DFT results

Within DFT-PBEsol, the neutral Se(S) defect (site 1 of 2) in ordered PbS0.75Se0.25 (space group R-3m) (32-atom supercell) is found to have a mean outward displacement of first-shell atoms from the defect site of 0.052 angstrom and a maximum change in position of a host atom of 0.064 angstrom. Within DFT-PBEsol, the neutral Si(W) defect in ordered W0.5Mo0.5Si2 (space group C2/m) (36-atom supercell, referenced to the pure elements) is found to have a formation energy E_f of 4.8 eV. K4Ag2NbVS8 (space group F222) was studied in SevenNet-l3i5 (machine-learned potential), where its average volume per atom equals 28 A^3/atom. Li4PH (space group I41/a) was studied in PET-MAD-S 1.6 (machine-learned potential), where its bulk modulus equals 28 GPa. ordered In0.4Ga0.4Al0.2As (space group R3m) was studied in DFT-r2SCAN, where its computed smallest direct gap equals 0.542 eV. Measurements on SiSe2 (Ibam) find a density of 3.65 g/cm³. Within DFT (LDA), SiSe2 (space group Fdd2) is found to have a D_calc of 3.969 g/cm^3, an avg. NN distance r_NN of 2.276 angstrom, a cell length a of 11.89 angstrom, a lattice parameter b of 22.75 angstrom, a unit cell dimension c of 6.907 angstrom and a mean nearest-neighbour (NN) distance of silicon for a coordination number of 4 of 2.281 angstrom. The Sr(Ba) defect in BaPd2PAs (space group P4mm) (Sr doping level: 16.7%) was studied in DFT-PBEsol, where its cell length a equals 4.266 angstrom, its unit cell dimension c equals 5.619 angstrom, its mean dopant-site bond length (CN = 16) equals 3.430 angstrom and its relative change in mean atomic volume equals -1.569 %. Within DFT (LDA), the Te(S) defect (site 2 of 2) in MoSeS (space group C2/m) (1 out of 8) is found to have a ΔE_sub of 1.5 eV.